Computed values

DFT (PBEsol) gives Tl2MoO2S2 [C2/c] a formation energy of -1.00 eV per atom. r2SCAN+rVV10 gives CoRh3S8 [R-3m] a formation energy of -0.44 eV per atom. DFT (PBEsol) gives Ta2PdAu3 [P4mm] a formation energy of -0.17 eV per atom. DFT (PBEsol) predicts that MgSc2O4 [Imma] has a formation energy of -3.32 eV per atom. r2SCAN meta-GGA gives BaZnGa2Mg [I-4m2] a formation energy of -0.38 eV per atom. DFT (PBEsol) predicts that LiOsCl6 [P-1] has a formation energy of -0.81 eV per atom. BLYP predicts that Ga2AlPSb2 [I-4m2] (remark: doubtful: it includes the strain energy of another functional's geometry) has a formation energy of -0.27 eV per atom. WC gives MnAu2 [I4/mmm] a formation energy of -0.11 eV per atom. DFT-LDA gives VSCl [C2/m] (remark: doubtful: it includes the strain energy of another functional's geometry) a formation energy of -1.26 eV per atom. HSE06 hybrid DFT predicts that La2PtGe [Amm2] has a formation energy of -1.12 eV per atom. HSE06 hybrid DFT gives Mg3Cu3S4Te2 [P3m1] a formation energy of -0.55 eV per atom. TM predicts that Li2MgBr4 [Cmmm] has a formation energy of -1.74 eV per atom. HSE06 hybrid DFT gives LuNi4Au [F-43m] a formation energy of -0.32 eV per atom. DFT-LDA gives CaMgRb2I6 [Pm] (remark: doubtful: it includes the strain energy of another functional's geometry) a formation energy of -1.71 eV per atom. MACE-MPA-0 (machine-learned potential) gives NaLi4NBr2 [R-3m] a formation energy of -1.03 eV per atom. DFT (PBEsol) predicts that stannite Cu2HgSnSe4 [I-42m] has a formation energy of -0.26 eV per atom.